formula	space group	functional	remark	bulk over shear modulus	longitudinal sound speed [km/s]	transverse sound speed [km/s]	mean sound speed [km/s]	Debye temperature [K]	minimum lattice thermal conductivity [W/(m K)]
Ag3Zn2F7	I4/mmm, No. 139	r²SCAN	-	5.02	4.21	1.67	1.89	239	0.75
Ca2RhIr3P4	P-4m2, No. 115	r²SCAN	metallic, and in good metals electrons carry most of the heat	2.66	5.29	2.65	2.97	350	0.92
La2Mg2Al15	R-3m, No. 166	r²SCAN	metallic, and in good metals electrons carry most of the heat	2.18	6.01	3.20	3.58	400	0.97
La5Ge2Bi	I4/mcm, No. 140	r²SCAN	metallic, and in good metals electrons carry most of the heat	1.83	3.49	1.96	2.18	205	0.41
Mg8PtSn2	Immm, No. 71	r²SCAN	metallic, and in good metals electrons carry most of the heat	2.18	4.27	2.28	2.54	273	0.64
Zr5Mn4Ni	P4/mmm, No. 123	r²SCAN	metallic, and in good metals electrons carry most of the heat	1.97	4.81	2.65	2.95	333	0.81
Cu3Ir3S8	R-3m, No. 166	r²SCAN	metallic, and in good metals electrons carry most of the heat	3.01	4.80	2.30	2.59	300	0.79
Nb2CrSi6	C222, No. 21	r²SCAN	metallic, and in good metals electrons carry most of the heat	1.15	8.22	5.21	5.73	712	1.8
ordered Ca3Ga0.5Al0.5	I4/mmm, No. 139	r²SCAN	metallic, and in good metals electrons carry most of the heat	1.44	4.79	2.87	3.18	293	0.56
MnNi2Pt	P4/mmm	r²SCAN	metallic, and in good metals electrons carry most of the heat	1.96	5.19	2.86	3.19	408	1.1
La2Ag4Al5	Immm, No. 71	r²SCAN	metallic, and in good metals electrons carry most of the heat	1.86	4.72	2.64	2.94	316	0.73
Pt3In4	R-3m, No. 166	r²SCAN	metallic, and in good metals electrons carry most of the heat	5.41	3.46	1.33	1.51	163	0.45
C28H32O4S2	P-1	r²SCAN+rVV10	-	2.07	3.71	2.01	2.24	321	0.99
WRhPt4	Pmmm, No. 47	r²SCAN	metallic, and in good metals electrons carry most of the heat	2.30	4.80	2.52	2.82	340	0.90
Y2CuAuO4	P-6m2, No. 187	r²SCAN	-	4.06	5.06	2.18	2.46	291	0.83
Ba2ZnSbAs	P21/m, No. 11	r²SCAN+rVV10	-	1.92	3.23	1.79	2.00	182	0.36
Ga2Te5	Cc	r²SCAN+rVV10	-	1.63	2.55	1.48	1.65	154	0.30
MgPt2Al5	Immm, No. 71	r²SCAN	metallic, and in good metals electrons carry most of the heat	3.11	4.60	2.18	2.46	284	0.75
BaNb2V2O11	R-3m, No. 166	r²SCAN	-	2.21	6.12	3.25	3.63	432	1.1
A-site-ordered spinel CuGaCr4S8	-	r²SCAN	-	2.02	6.31	3.45	3.84	440	1.1
Ti6RhIr	Cmmm, No. 65	r²SCAN	metallic, and in good metals electrons carry most of the heat	2.24	5.72	3.03	3.38	403	1.0
Ca2Pd2Cu4P5	I4/mmm, No. 139	r²SCAN	metallic, and in good metals electrons carry most of the heat	2.04	5.71	3.11	3.47	414	1.1
Ru2ZnB	Cmcm, No. 63	r²SCAN	metallic, and in good metals electrons carry most of the heat	2.10	6.32	3.41	3.81	499	1.4
LaCoN3	P-1, No. 2	r²SCAN	-	2.85	4.56	2.23	2.50	300	0.81